[SOGGA] W2MgCaO8 in I-4: volume per atom = 11.7 Å³ per atom
[HSE06] ordered inverse spinel TiZn2O4, Ga_Ti center, substitution level 1/4 (remark: doubtful: it includes the strain energy of another functional's geometry): energy of substitution = 6.43 eV